Simulation summary

Compound  Space group  Method  Remark  Electronic thermal conductivity LσT at room temperature (Wiedemann–Franz) [W m-1 K-1]  Debye velocity v_D [km s⁻¹]  Highest acoustic velocity v_max over all propagation directions [km s⁻¹]  Minimum acoustic velocity v_min over all propagation directions [km s⁻¹]  Longitudinal acoustic impedance of the polycrystalline aggregate [MRayl]  κ_min (Cahill, 300 K) [W m-1 K-1]
C14 Al2Zr  P63/mmc, hexagonal  r2SCAN  metallic, and in good metals electrons carry most of the heat  21.00  5.13  7.56  4.57  34.1  1.13